Relaxed structures from a DFT study of these cases:
- C on O's site with added H near the interface of amorphous HfO2 on amorphous InGaZnO4
- C on O's site near the interface of amorphous HfO2 on amorphous InGaZnO4

They can include metastable forms and reference structures, such as a clean host or a free molecule. Learned potentials proposed many of the starting structures, and made any amorphous part.

A periodic cell (CGa20HHf40In20O159Zn20, charge -1), relaxed in r2SCAN:
261
Lattice="11 0 0 0 11 0 0 0 26.3517" pbc="T T T"
O 7.82 1.038 0.034
O 6.055 8.399 0.064
In 1.766 9.336 0.252
O 4.451 5.66 0.429
O 5.165 0.064 0.466
Ga 0.887 4.451 0.774
O 3.425 8.214 0.779
In 9.364 2.291 0.881
O 10.38 5.653 0.938
Zn 5.248 2.026 1.001
O 0.33 7.997 1.179
Zn 7.072 7.625 1.575
O 7.583 9.8 1.551
O 7.237 5.513 1.717
In 1.84 1.137 1.849
O 0.694 10.398 1.807
In 4.774 9.587 1.861
In 9.671 9.682 1.855
O 1.91 5.549 1.997
Zn 7.241 0.606 2.086
O 0.924 3.048 2.107
O 3.674 2.13 2.157
O 6.762 2.471 2.215
Ga 9.032 5.611 2.328
In 3.836 6.448 2.255
O 8.879 7.565 2.289
O 9.229 0.94 2.63
Ga 0.75 6.885 2.586
O 9.268 3.747 2.695
O 5.457 7.786 2.712
Zn 6.282 4.207 2.829
O 3.111 10.505 2.809
Zn 2.844 3.708 2.9
O 4.542 4.611 3.366
O 5.806 10.937 3.405
O 1.826 8.032 3.524
Ga 1.418 9.881 3.595
Zn 4.143 0.955 3.717
O 10.507 6.028 3.69
Zn 8.184 2.505 3.857
In 0.092 3.933 3.936
O 10.318 9.471 3.923
O 1.151 0.858 4.068
O 7.746 6.073 4.445
O 3.758 6.653 4.511
In 10.147 0.521 4.646
O 2.008 4.064 4.639
In 9.213 7.71 4.564
In 5.856 7.347 4.711
Ga 6.823 10.451 4.829
O 6.728 3.325 4.957
O 7.404 8.767 4.979
O 8.127 0.762 5.24
O 10.082 2.694 5.242
Ga 2.807 8.048 5.271
O 3.762 1.803 5.402
In 3.797 4.777 5.441
O 1.978 9.748 5.418
O 4.551 8.843 5.553
Ga 7.317 4.864 5.767
Zn 5.492 2.187 6.027
In 1.98 0.8 6.113
O 5.718 5.758 6.221
O 6.013 0.152 6.377
O 9.877 7.661 6.546
O 10.886 10.811 6.524
Zn 0.491 8.862 6.717
O 1.917 7.459 6.781
Ga 4.734 9.961 6.946
Ga 10.456 3.173 7.033
O 10.952 4.929 7.013
Ga 7.747 0.978 7.123
O 8.389 4.719 7.209
Zn 1.642 5.685 7.364
O 3.302 4.706 7.462
O 0.96 2.056 7.59
Ga 9.565 6.187 7.636
O 6.497 2.291 7.747
O 3.332 10.85 7.703
O 9.149 2.093 7.837
Zn 5.897 6.803 7.799
O 5.673 8.854 8.136
O 8.358 10.613 8.188
In 10.397 0.338 8.46
O 7.744 6.915 8.537
O 0.877 9.521 8.747
H 5.021 8.725 8.884
In 7.832 3.546 9.03
Zn 5.303 1.567 9.082
In 7.832 8.9 9.11
Zn 2.01 2.285 9.171
Ga 4.129 4.646 9.197
O 10.67 6.66 9.176
Ga 2.596 10.09 9.241
O 4.662 6.515 9.268
O 3.844 2.81 9.41
O 9.762 4.144 9.569
O 6.089 4.46 9.741
Ga 0.194 8.277 9.949
O 3.799 8.881 9.973
O 2.336 0.503 10.335
O 2.652 5.389 10.341
O 10.351 0.812 10.397
O 9.523 8.85 10.388
Ga 9.92 5.666 10.584
In 6.474 6.373 10.587
Ga 3.302 7.122 10.641
C 5.484 0.555 10.7
O 6.595 8.548 10.815
O 1.381 2.838 10.896
O 8.191 2.734 11.122
O 1.578 7.931 11.135
Ga 5.106 9.734 11.13
In 10.32 2.752 11.2
O 8.385 6.244 11.416
In 7.438 0.773 11.539
Zn 0.86 0.306 11.61
In 3.823 1.692 11.587
Ga 1.896 4.366 11.769
O 0.024 5.004 11.892
O 4.714 6.653 11.992
O 3.679 3.72 12.229
In 8.722 8.322 12.294
O 0.282 9.859 12.681
O 8.32 10.324 12.673
O 4.386 9.429 12.796
Zn 7.867 3.533 12.904
Ga 4.635 5.06 12.93
O 10.741 1.624 13.045
Ga 1.019 8.22 13.014
O 2.64 0.959 13.223
O 10.383 7.299 13.272
O 7.144 1.771 13.362
O 6.349 4.622 13.496
O 1.946 6.561 13.479
Zn 5.51 8.095 13.527
O 1.349 3.885 13.622
Zn 9.913 10.891 13.627
O 7.311 7.7 13.675
Hf 0.135 5.513 14.048
O 9.166 4.537 14.064
Zn 3.222 10.25 14.099
Zn 7.872 6.042 14.207
Hf 1.312 2.024 14.354
O 4.167 5.374 14.744
O 1.848 8.753 14.728
Hf 7.151 1.049 15.128
Hf 2.91 6.995 15.282
O 4.697 8.02 15.324
O 5.413 2.3 15.424
O 8.864 10.988 15.36
O 0.601 0.31 15.521
Hf 5.617 4.271 15.555
O 2.694 2.426 15.901
O 10.981 2.82 15.866
O 1.615 5.519 15.912
O 10.176 5.99 15.876
O 5.819 10.745 15.875
O 8.27 2.461 15.976
O 7.258 5.354 15.998
O 3.2 10.595 16.018
Hf 9.16 4.275 16.312
Hf 9.976 1.144 16.564
Hf 4.263 1.167 16.678
Hf 1.277 9.731 16.671
Hf 5.722 8.931 16.82
O 7.459 8.066 16.941
O 2.341 7.806 17.149
O 10.742 8.24 17.138
Hf 1.683 3.358 17.445
O 5.291 4.381 17.48
Hf 0.554 6.405 17.453
O 10.821 4.329 17.681
O 10.426 10.596 17.823
O 5.029 7.372 18.002
O 5.76 1.464 18.082
O 8.296 4.581 18.111
Hf 6.728 6.07 18.192
Hf 9 8.763 18.15
O 9.319 1.964 18.343
O 3.383 2.299 18.319
O 2.205 10.303 18.337
O 5.007 9.916 18.55
O 2.06 5.134 18.59
O 7.905 10.412 18.575
O 0.949 2.006 18.672
Hf 3.471 8.494 19.053
Hf 5.152 3.215 19.2
O 8.114 7.179 19.207
Hf 9.809 3.754 19.37
O 10.569 6.121 19.352
Hf 9.627 0.418 19.652
Hf 2.459 0.846 19.723
O 1.615 7.782 19.727
Hf 6.249 0.254 19.761
O 5.851 5.275 19.801
O 9.94 8.957 19.994
O 6.786 2.494 20.187
O 4.483 1.274 20.408
Hf 1.36 5.761 20.397
O 0.478 0.179 20.631
O 8.656 4.772 20.65
O 2.922 9.926 20.639
O 4.218 7.609 20.703
O 9.645 2.189 20.822
O 4.093 3.848 20.82
O 0.4 4.035 20.789
O 8.056 0.18 20.928
Hf 9.241 6.705 20.941
Hf 0.748 9.13 21.085
O 2.206 2.008 21.422
O 5.933 9.934 21.475
Hf 4.655 5.728 21.621
Hf 7.459 3.553 21.751
O 0.133 7.04 21.788
Hf 0.324 2.251 21.926
O 7.863 7.846 21.854
O 2.519 5.944 22.023
Hf 4.063 2.337 22.335
O 6.498 5.229 22.336
Hf 4.135 9.228 22.282
Hf 7.877 9.797 22.397
O 2.046 8.694 22.647
O 10.06 9.573 22.596
O 3.958 0.222 22.869
O 6.095 2.406 22.875
O 8.964 5.735 22.942
O 5.055 7.43 23.139
O 4.133 4.301 23.226
O 8.617 2.985 23.315
O 0.577 0.841 23.492
Hf 1.504 6.965 23.49
O 0.327 3.425 23.576
Hf 7.254 6.762 23.592
O 8.491 0.139 24.008
O 7.29 8.782 24.126
O 3.21 2.152 24.313
Hf 9.654 4.472 24.413
Hf 10.362 10.449 24.412
O 6.078 0.292 24.544
Hf 7.226 2.016 24.599
O 3.884 9.277 24.594
O 0.075 6.054 24.674
O 2.929 6.333 24.743
Hf 4.082 0.264 24.886
O 5.891 5.845 24.875
O 0.586 8.66 24.937
Hf 1.14 2.116 25.046
Hf 3.997 4.322 25.187
O 8.476 6.369 25.345
Hf 4.559 7.412 25.346
O 5.539 2.996 25.679
O 8.213 3.606 25.706
Hf 7.221 10.043 25.791
O 10.72 0.886 25.938
O 10.733 3.41 26.017
O 2.239 3.727 26.044
Hf 10.165 7.31 25.973
O 9.288 9.288 25.968
O 2.333 0.419 26.116
Zn 6.922 4.982 26.258

A periodic cell (CGa20HHf40In20O159Zn20, net moment 1 μB), relaxed in r2SCAN:
261
Lattice="11 0 0 0 11 0 0 0 26.3517" pbc="T T T"
O 7.812 1.037 0.019
O 6.059 8.388 0.055
In 1.744 9.332 0.261
O 4.428 5.676 0.436
O 5.146 0.063 0.464
Ga 0.875 4.444 0.761
O 3.422 8.232 0.779
In 9.343 2.29 0.886
O 10.355 5.639 0.917
Zn 5.24 2.021 1.008
O 0.312 7.988 1.179
O 7.57 9.812 1.541
Zn 7.049 7.649 1.607
O 7.23 5.53 1.717
O 0.687 10.401 1.814
In 1.84 1.141 1.868
In 4.754 9.617 1.885
In 9.659 9.692 1.861
O 1.891 5.559 1.988
Zn 7.235 0.611 2.106
O 0.914 3.052 2.102
O 3.669 2.151 2.174
O 6.758 2.484 2.221
Ga 9.028 5.619 2.319
In 3.811 6.483 2.271
O 8.865 7.575 2.293
O 9.219 0.936 2.629
Ga 0.746 6.899 2.604
O 9.246 3.753 2.704
O 5.43 7.818 2.735
Zn 6.257 4.225 2.812
O 3.102 10.532 2.843
Zn 2.835 3.737 2.899
O 4.529 4.657 3.367
O 5.791 10.973 3.428
O 1.833 8.041 3.529
Ga 1.4 9.886 3.603
O 10.485 6.039 3.688
Zn 4.134 0.995 3.755
Zn 8.145 2.541 3.896
In 0.085 3.942 3.92
O 10.31 9.482 3.933
O 1.138 0.868 4.088
O 7.69 6.118 4.477
O 1.997 4.114 4.636
O 3.744 6.691 4.555
In 9.175 7.733 4.556
In 10.135 0.536 4.66
In 5.829 7.402 4.751
Ga 6.789 10.502 4.873
O 6.677 3.351 5.003
O 7.388 8.82 4.951
O 10.082 2.715 5.238
O 8.122 0.797 5.272
Ga 2.816 8.094 5.33
O 3.735 1.849 5.44
In 3.797 4.796 5.446
O 1.942 9.757 5.425
O 4.546 8.863 5.681
Ga 7.249 4.908 5.793
In 1.997 0.775 6.141
Zn 5.454 2.201 6.129
O 5.678 5.809 6.297
O 6 0.216 6.424
O 9.819 7.714 6.562
O 10.864 10.837 6.561
Zn 0.447 8.907 6.727
O 1.883 7.525 6.835
Ga 10.466 3.203 7.01
O 10.947 4.965 7.013
Ga 4.829 9.942 7.126
Ga 7.728 1.001 7.163
O 8.408 4.76 7.176
Zn 1.623 5.739 7.329
O 3.25 4.719 7.473
O 0.933 2.054 7.611
Ga 9.562 6.222 7.617
O 3.317 10.793 7.749
O 9.163 2.139 7.837
O 6.54 2.358 7.799
Zn 5.786 7.028 7.781
O 5.905 8.911 8.143
O 8.361 10.698 8.305
In 10.382 0.411 8.502
O 7.727 6.839 8.65
O 0.809 9.605 8.831
In 7.94 3.658 8.983
In 7.804 8.892 9.062
Zn 1.956 2.356 9.161
Ga 4.037 4.715 9.193
O 10.637 6.732 9.175
O 4.676 6.518 9.315
Ga 2.588 10.079 9.286
Zn 5.56 2.19 9.457
O 3.766 2.87 9.477
O 9.869 4.137 9.56
O 6.058 4.313 9.751
Ga 0.146 8.331 9.999
O 3.775 8.956 10.154
O 2.215 0.514 10.36
O 2.643 5.453 10.382
O 10.029 0.864 10.494
Ga 9.959 5.683 10.543
In 6.494 6.367 10.506
O 9.447 8.837 10.471
C 5.621 0.615 10.662
Ga 3.33 7.174 10.689
O 1.358 2.867 10.916
O 6.715 8.543 10.938
O 1.545 7.941 11.141
Ga 5.235 9.733 11.107
In 7.791 0.871 11.329
In 10.33 2.849 11.347
O 8.228 2.951 11.292
O 8.352 6.006 11.442
In 3.688 1.672 11.527
Zn 0.711 0.303 11.598
Ga 1.908 4.41 11.796
O 0.045 5.069 11.892
O 4.794 6.634 12.027
O 3.656 3.694 12.221
In 8.688 8.448 12.373
O 0.144 9.781 12.599
Zn 8.05 4.453 12.698
O 4.657 9.525 12.843
Ga 4.658 5.01 12.913
O 8.177 10.565 12.921
O 10.81 1.542 13.049
O 6.544 1.599 13.025
Ga 1.026 8.199 12.996
H 6.309 2.555 13.06
O 2.704 0.924 13.239
O 6.273 4.266 13.415
O 2.013 6.538 13.399
O 10.371 7.329 13.356
Zn 5.625 8.025 13.516
O 1.339 3.861 13.618
O 7.44 7.606 13.741
Zn 10.029 10.82 13.771
O 9.397 4.415 14.081
Hf 0.127 5.524 14.059
Zn 3.38 10.232 14.084
Hf 1.374 2.012 14.362
O 1.935 8.756 14.639
O 4.229 5.349 14.741
Hf 7.196 0.817 14.788
Hf 2.959 6.972 15.209
Zn 8.338 6.956 15.265
O 4.748 8.024 15.297
O 5.547 2.211 15.364
O 8.87 10.789 15.395
O 0.598 0.219 15.469
Hf 5.705 4.205 15.5
O 8.297 2.293 15.686
O 1.499 5.616 15.795
O 5.932 10.706 15.823
O 2.745 2.432 15.887
O 0.022 2.697 15.883
O 7.298 5.316 15.931
O 10.003 6.052 15.912
O 3.276 10.588 15.999
Hf 9.168 4.122 16.202
Hf 9.944 1.042 16.524
Hf 4.361 1.165 16.632
Hf 1.367 9.691 16.627
O 7.64 8.165 16.701
Hf 5.794 8.892 16.797
O 2.424 7.776 17.096
O 10.808 8.241 17.099
Hf 1.673 3.276 17.456
O 5.333 4.237 17.455
Hf 0.569 6.391 17.454
O 10.827 4.316 17.571
O 10.423 10.566 17.848
O 5.181 7.284 17.938
O 8.292 4.452 18.021
O 5.748 1.382 18.099
Hf 9.06 8.758 18.146
O 9.307 1.961 18.248
Hf 6.711 5.881 18.241
O 3.368 2.215 18.301
O 2.221 10.264 18.309
O 2.05 5.09 18.528
O 5.046 9.823 18.516
O 7.915 10.355 18.585
O 0.923 1.988 18.718
Hf 3.501 8.441 19.034
O 8.103 7.131 19.081
Hf 5.122 3.118 19.215
Hf 9.823 3.767 19.306
O 10.566 6.038 19.309
Hf 9.621 0.455 19.618
Hf 2.461 0.792 19.718
O 1.61 7.724 19.652
Hf 6.26 0.196 19.778
O 5.852 5.134 19.822
O 9.944 8.785 19.995
O 6.774 2.414 20.187
O 4.468 1.223 20.405
Hf 1.376 5.723 20.386
O 0.447 0.107 20.593
O 8.622 4.76 20.568
O 4.217 7.514 20.65
O 2.941 9.857 20.601
O 9.637 2.205 20.763
O 4.04 3.799 20.817
O 0.408 4.016 20.767
O 8.083 0.143 20.918
Hf 9.237 6.696 20.89
Hf 0.739 9.07 21.061
O 2.184 1.942 21.419
O 5.933 9.895 21.455
Hf 7.468 3.521 21.722
Hf 4.63 5.665 21.651
O 0.143 6.984 21.744
O 7.846 7.808 21.811
Hf 0.31 2.243 21.913
O 2.508 5.906 22.023
Hf 4.046 2.298 22.343
O 6.489 5.184 22.331
Hf 4.133 9.196 22.284
Hf 7.896 9.757 22.389
O 2.042 8.657 22.615
O 10.06 9.519 22.577
O 3.958 0.18 22.858
O 6.084 2.39 22.85
O 8.959 5.697 22.892
O 5.043 7.394 23.112
O 4.12 4.269 23.237
O 8.612 2.953 23.291
O 0.548 0.827 23.47
Hf 1.497 6.938 23.492
O 0.324 3.411 23.556
Hf 7.244 6.732 23.562
O 8.484 0.095 23.994
O 7.278 8.75 24.103
O 3.183 2.103 24.293
Hf 9.644 4.457 24.39
Hf 10.356 10.426 24.401
O 6.068 0.279 24.541
Hf 7.2 2.012 24.594
O 3.883 9.251 24.571
O 0.063 6.037 24.66
O 2.926 6.325 24.733
Hf 4.072 0.238 24.888
O 5.88 5.834 24.872
O 0.586 8.638 24.929
Hf 1.127 2.089 25.037
Hf 3.995 4.324 25.206
O 8.476 6.346 25.302
Hf 4.559 7.407 25.36
O 5.513 2.97 25.668
O 8.195 3.605 25.681
Hf 7.222 10.03 25.78
O 10.713 0.852 25.918
O 10.719 3.387 26.006
O 2.23 3.714 26.032
Hf 10.157 7.298 25.965
O 9.278 9.267 25.96
O 2.327 0.407 26.122
Zn 6.96 5.021 26.248

A periodic cell (CGa20HHf40In20O159Zn20, charge +5), relaxed in r2SCAN:
261
Lattice="11 0 0 0 11 0 0 0 26.3517" pbc="T T T"
O 7.911 1.118 0.089
O 6.076 8.503 0.1
In 1.732 9.41 0.252
O 5.231 0.163 0.525
O 4.409 5.768 0.476
Ga 0.876 4.424 0.736
O 3.456 8.363 0.697
In 9.594 2.209 0.89
O 10.417 5.702 0.925
Zn 5.254 2.085 0.973
O 0.232 8.055 1.16
Zn 7.005 7.578 1.537
O 7.225 5.532 1.587
O 7.68 9.842 1.555
In 1.934 1.133 1.929
In 4.886 9.637 1.856
In 9.738 9.605 1.878
O 0.782 10.376 1.929
O 0.751 2.898 1.988
O 1.848 5.445 2.034
Zn 7.273 0.65 2.097
O 3.698 2.263 2.209
Ga 9.006 5.6 2.236
In 3.626 6.715 2.17
O 8.781 7.522 2.339
O 6.541 2.479 2.466
Zn 6.086 4.325 2.538
Ga 0.672 6.869 2.529
O 9.261 3.781 2.625
O 9.216 1.016 2.729
O 5.392 7.803 2.777
Zn 2.988 3.902 2.854
O 3.287 10.566 2.869
O 2.038 7.898 3.204
O 4.589 5.012 3.467
O 5.93 10.88 3.507
Ga 1.744 9.713 3.596
Zn 4.365 1.086 3.692
Zn 8.162 2.574 3.727
O 10.496 6.046 3.731
In 0.133 3.927 3.783
O 10.287 9.331 3.98
O 1.29 0.665 4.148
O 7.73 5.93 4.441
In 9.085 7.665 4.5
In 10.234 0.443 4.574
O 2.041 3.983 4.562
In 5.808 6.981 4.628
Ga 6.838 10.282 4.954
O 3.748 6.796 5.115
O 10.263 2.642 5.16
O 7.219 8.524 5.24
O 7.129 3.004 5.314
O 8.302 0.35 5.423
O 3.867 1.863 5.425
O 2.163 9.515 5.484
In 3.674 4.721 5.562
Ga 7.383 4.741 5.793
In 2.143 0.723 6.082
Zn 5.584 2.114 6.087
Ga 3.031 8.045 6.179
O 5.715 5.418 6.269
O 6.048 0.057 6.492
O 10.995 10.789 6.515
O 9.749 7.745 6.703
Zn 0.509 8.919 6.699
Ga 10.693 3.083 6.876
O 4.674 8.506 6.976
Ga 7.87 1 7.095
O 0.261 4.795 7.204
O 8.529 4.903 7.237
O 1.718 7.451 7.34
Ga 9.969 6.05 7.455
O 1.088 2 7.633
O 3.322 4.517 7.608
Zn 5.465 6.841 7.592
Ga 4.906 10.177 7.618
O 9.268 2.174 7.742
O 3.21 10.896 7.791
O 6.579 2.172 7.876
Zn 1.819 5.659 8.114
In 8.385 8.652 8.144
In 10.606 0.526 8.402
O 8.424 10.705 8.411
O 7.17 7.135 8.459
In 7.787 3.633 8.767
O 0.738 9.65 8.865
Zn 2.064 2.361 9.238
Ga 4.234 4.56 9.246
O 10.438 6.583 9.214
Zn 5.399 1.569 9.279
O 4.545 6.502 9.289
Ga 2.482 10.133 9.325
O 5.57 10.616 9.322
O 3.944 2.712 9.652
O 6.123 4.49 9.691
Ga 0.062 8.287 9.913
O 9.272 3.841 10.14
O 2.475 5.383 10.118
O 3.592 8.885 10.128
O 9.303 8.829 10.15
O 2.297 0.549 10.443
O 10.204 0.956 10.383
In 6.418 6.504 10.364
Ga 9.773 5.545 10.601
Ga 3.211 7.068 10.592
In 8.464 10.862 10.653
Ga 5.19 9.514 10.756
O 6.663 1.511 10.915
O 1.432 2.966 10.969
O 1.421 7.765 10.99
O 6.599 8.467 11.127
O 8.265 6.215 11.391
In 10.43 2.822 11.566
In 3.519 1.98 11.745
Zn 0.879 0.262 11.785
Ga 1.825 4.661 11.843
C 5.856 1.532 11.918
O 10.918 4.988 11.89
O 4.612 6.751 12.012
O 3.522 3.988 12.25
In 8.684 8.203 12.269
O 0.024 9.668 12.386
O 4.772 9.9 12.618
O 8.235 10.213 12.551
Ga 0.961 8.088 12.803
H 5.481 10.478 12.945
O 10.615 1.414 13.019
Ga 4.588 5.173 13.036
O 6.334 1.228 13.052
O 1.922 6.256 13.145
O 2.369 0.978 13.202
Zn 7.812 5.333 13.184
O 10.338 7.274 13.314
Zn 5.648 7.99 13.34
O 6.192 4.397 13.446
O 1.061 3.723 13.743
O 7.429 7.32 13.705
Zn 9.787 10.74 13.694
Zn 3.136 10.302 13.868
O 9.272 4.528 14.096
Hf 0.09 5.502 14.114
O 2.152 8.638 14.115
Hf 1.009 1.936 14.56
O 4.228 5.471 14.852
Hf 6.709 1.186 15.051
Hf 3.008 7.101 15.144
O 4.814 8.191 15.103
O 8.431 0.19 15.179
O 0.242 10.976 15.336
O 4.936 2.295 15.421
Zn 8.341 7.043 15.386
Hf 5.74 4.204 15.577
O 10.321 2.464 15.697
O 7.463 2.898 15.701
O 1.483 5.84 15.695
O 2.983 10.708 15.707
O 9.97 6.073 15.969
O 5.622 10.811 15.954
O 7.203 5.541 16.065
O 2.233 2.299 16.172
Hf 9.078 4.12 16.204
Hf 9.717 0.754 16.634
O 7.692 8.345 16.66
Hf 5.826 8.917 16.738
Hf 4.012 1.086 16.82
Hf 1.407 9.893 16.753
O 2.456 8.008 16.966
O 10.812 8.35 17.078
Hf 0.567 6.475 17.396
O 5.343 4.326 17.519
O 10.912 4.278 17.471
Hf 1.767 3.419 17.784
O 5.163 7.337 17.843
O 0.022 10.852 17.912
O 5.672 1.403 18.099
O 8.337 4.503 18.052
O 8.494 10.554 18.076
O 2.702 10.726 18.139
O 9.357 1.988 18.22
Hf 6.731 5.922 18.225
Hf 9.148 8.676 18.197
O 3.401 2.383 18.471
O 2.086 5.333 18.524
O 5.311 9.786 18.598
O 0.925 2.258 19.086
O 8.079 7.211 19.127
Hf 3.663 8.489 19.079
O 10.563 6.225 19.224
Hf 5.212 3.205 19.25
Hf 9.886 3.736 19.267
Hf 9.814 0.46 19.628
O 1.691 7.915 19.608
Hf 6.211 0.3 19.811
Hf 2.54 0.905 19.882
O 5.924 5.191 19.853
O 10.054 9.125 19.92
O 6.845 2.444 20.197
Hf 1.374 5.914 20.386
O 4.547 1.289 20.502
O 8.691 4.76 20.542
O 4.315 7.556 20.639
O 3.047 9.945 20.567
O 8.111 0.015 20.662
O 0.633 0.203 20.675
O 9.696 2.204 20.758
O 0.382 4.221 20.785
O 4.155 3.852 20.87
Hf 9.251 6.655 20.924
Hf 0.814 9.175 21.087
O 2.287 2.109 21.542
O 5.976 10.005 21.53
Hf 7.529 3.582 21.72
Hf 4.695 5.716 21.672
O 0.163 7.123 21.695
O 7.932 7.881 21.807
Hf 0.381 2.392 21.902
O 2.547 5.997 21.995
Hf 4.194 9.293 22.334
Hf 4.141 2.404 22.431
O 6.556 5.251 22.355
Hf 7.933 9.822 22.354
O 10.11 9.631 22.547
O 2.117 8.733 22.61
O 3.994 0.275 22.905
O 6.191 2.468 22.909
O 9.012 5.756 22.856
O 5.097 7.47 23.109
O 8.761 2.983 23.211
O 4.175 4.365 23.276
O 0.593 0.932 23.468
Hf 1.566 7.009 23.491
O 0.458 3.516 23.552
Hf 7.289 6.808 23.569
O 8.539 0.209 23.974
O 7.32 8.84 24.095
Hf 9.73 4.49 24.332
O 3.313 2.194 24.392
Hf 10.42 10.5 24.365
O 3.975 9.328 24.541
O 6.141 0.375 24.61
Hf 7.375 2.036 24.566
O 0.121 6.095 24.615
O 2.969 6.411 24.742
Hf 4.149 0.299 24.929
O 5.92 5.952 24.899
O 0.639 8.702 24.895
Hf 1.226 2.14 25.029
Hf 4.024 4.409 25.248
O 8.524 6.41 25.267
Hf 4.604 7.493 25.33
O 8.295 3.64 25.583
O 5.618 3.167 25.769
Hf 7.311 10.092 25.796
O 10.83 0.859 25.945
O 10.767 3.421 25.931
Hf 10.186 7.35 25.878
O 9.331 9.327 25.908
O 2.279 3.766 26.064
Zn 6.955 4.909 26.137
O 2.407 0.453 26.164
